coherent rutile TiO2/ZrO2 multilayer with periodic (110) stacking, 1 and 1 cation planes in turn, stress-free, space group Pc, the ideal rutile cell's axes a ≤ b, single domain at 0 K and fixed strain / PBEsol (remark: the same calculation in r2SCAN+rVV10 missed its lab check; the cell is polar, so this may be a frozen ferroelectric's response; undoped rutile TiO2 comes out much too soft) / average static dielectric constant 61.7 / out-of-plane static dielectric constant 54.0 / ε_s along a 43.2 / static ε_r along b 43.2 / zero-frequency relative permittivity for E ∥ c 98.7
Rh2Si [Pnma], 0.2 at.% excess Si / r2SCAN + dilute-defect thermodynamics (remark: this method missed its lab check on diffusion in compounds; a lower path may exist) / Arrhenius activation energy of D_a for the Rh antisite-vacancy pair at 300 °C, including defect formation and migration 9.88 eV / effective diffusion activation energy parallel to a at 300 °C, divacancy mechanism, including formation and migration terms 4.96 eV
CH3CH2C adsorbed on the Si-terminated C54 TiSi2(111) surface / RPBE//rev-vdW-DF2 (remark: the same calculation in rev-vdW-DF2 missed its lab check) / E_f (vs. CH4(g), H2(g)) 3.41 eV
ZnInGaO4 [R3m], Hf on In's site, ordered model, charge +1, no free-carrier scattering, 1e20 defects/cm³ / r2SCAN + T-matrix and Boltzmann transport (remark: this method missed its lab check on dopants that give free carriers; the defect's scattering is probably a little low; the real, disordered material conducts heat much less well) / phonon thermal conductivity normal to the c-axis at 300 K 23.9 W/(m·K) / phonon thermal conductivity parallel to the c-axis at T = 300 K 17.7 W/(m·K)
H2SO4-mediated Si–O bond scission in the SiO2 model cluster Si(OH)2F-OSiH3 in water, 3 further explicit waters, etchant at 1 mol/L, its parts already together, associative path / PBE0-D3(BJ)/SMD//B3LYP-D4 (remark: this method missed its lab check) / relative Gibbs energy of the pre-reactive complex (25 °C, separated reactants as zero) 18.2 kJ mol⁻¹ / ΔG of TS1 for Si-O bond formation at 25 °C with respect to the separate reactants 47.7 kJ mol⁻¹ / relative Gibbs energy of intermediate 1 (adduct, 25 °C, separated reactants = 0) 43.4 kJ mol⁻¹ / ΔG of TS2 vs. separated reactants (H transfer, 25 °C) 68.0 kJ mol⁻¹ / relative Gibbs energy of the adduct INT2 (25 °C, separated reactants as zero) 68.7 kJ mol⁻¹ / free energy of the third transition state (Si-O bond breaking) with respect to the isolated reactants at 25 °C 71.0 kJ mol⁻¹
NbNiAs [Pnma], r2SCAN structure, axes b < a < c / LAK + Boltzmann transport with a constant mean free path (remark: the same calculation in r2SCAN missed its lab check) / n_H(295 K) from the magnitude of the mean Hall coefficient 0.362 ×10²² cm⁻³ / Hall mobility per nm of mean free path at 295 K 3.57 cm² V⁻¹ s⁻¹
OH-terminated amorphous HfO2 (6.7 OH nm⁻²), reaction [C2H3O2]* + Hf(NEtMe)4 → NEtMe* + [C2H3O2]Hf(NEtMe)3* (Hf(NEtMe)4 = tetrakis(ethylmethylamido)hafnium) at a full inhibitor layer of acetic acid (bound by AcOH + OH* → C2H3O2* + H2O; 6.7 per nm²), less one molecule per cell,, 1.19 nm² cell / ωB97M-V//r2SCAN+rVV10 (remark: not checked against measurements; an unconfirmed saddle; one patch of a glass that a learned potential made) / E_TS relative to the separated reactants 0.70 eV
solid Si8H8O12 (SMILES O1[SiH]2O[SiH]3O[SiH]4O[SiH]1O[SiH]1O[SiH](O2)O[SiH](O3)O[SiH](O4)O1), molecular crystal, space group R-3, 1 formula unit per primitive cell / PBE0-D4//rev-vdW-DF2 (remark: the same calculation in rev-vdW-DF2 missed its lab check on differences between like compounds; melting and decomposition are ignored) / log10 VP (Pa, 25 °C) -9.2 / log10 VP (Pa, 125 °C) -3.0 / log10 VP (Pa, 175 °C) -1.0 / log10 VP (Pa, 225 °C) 0.6 / sublimation temperature at 1 Torr vapor pressure 557 K
substitutional W at the Mo site 4.1 Å below the Si-terminated Mo3Si(110) surface / r2SCAN+rVV10 on rescaled rev-vdW-DF2 geometries (remark: the same calculation in rev-vdW-DF2 missed its lab check on pure metals) / W_Mo defect formation energy with chemical potentials from solid W and solid Mo 0.37 eV
Si solute atom at a CSL interface of Cu(111) and Ru(0001), substituting for Cu 3.2 Å from the interface plane, one solute atom per 0.72 nm², matched at 13:12 surface cells, rotated by 16.1°, Ru strained by -2.7% and -2.7% / r2SCAN (remark: not checked against measurements; an idealized interface, with no sites tried inside the Ru) / energy of the segregated solute minus that of the solute on a substitutional site in bulk Cu -0.04 eV
chlorine incorporated in place of oxygen in an amorphous oxide of In, Ga and Zn in the atomic ratio 2:1:1, at an O site originally bonded to Ga at 1.87 Å, Zn at 2.00 Å, In at 2.06 Å, Zn at 2.09 Å / HISS (remark: a learned potential made the glass; not checked against measurements; one site in one model; may include the glass's own relaxation) / charge-state transition level (+/-) under the CBM -0.38 eV
C [Fd-3m], F on C's site, charge +2, spin 1/2, about C3v symmetry, nucleus: C with 4 C at 1.53 to 1.57 Å, 2.31 Å from the atom with the most spin, mean of 3 alike / DD-PBE0 on HSE06 geometries / A_iso(¹³C) 12.9 MHz / b(¹³C) (where A∥ = a + 2b) 1.65 MHz / net spin within the atom's Voronoi cell 0.013 electrons
HfO2 (Pca2₁) doped with Te at 12.5% of the cation sublattice, stress-free, one quasi-random Hf28Te4O64 cell, single domain, axis 1 the long one and 3 along the polarization as counted from fluorite / LDA (remark: not checked against measurements; functionals disagree widely) / piezoelectric tensor element e33 -0.98 C/m2
a-In–Ga–Zn–O with cation ratio In:Ga:Zn = 1:3:2, O atom (bonded to 2 Ga and 1 Zn at 1.83 to 2.03 Å) (the higher in coupling of 2 such), defect-free, quenched sample 1 / LAK on r2SCAN geometries (remark: such values missed their lab check; a learned potential made the glass) / C_Q(¹⁷O) 4.95 MHz
5-atom nickel nucleus on the clean AlN(10-10) surface, unreacted with the surface / PBEsol (remark: the same calculation in r2SCAN+rVV10 missed its lab check) / energy of the heaped or upright form less the flat-lying form 0.23 eV
an isolated pair of neutral V and Pt atoms, lowest electronic state found, relative to the separate atoms / scalar-relativistic MP2 (remark: not checked against measurements; lacks spin-orbit coupling, which matters here; far from CCSD(T), as second order isn't enough) / interatomic potential energy U(r) at r = 1.4 Å 13.50 eV / interatomic potential energy U(r) at r = 1.5 Å 5.332 eV / interatomic potential energy U(r) at r = 1.6 Å 0.576 eV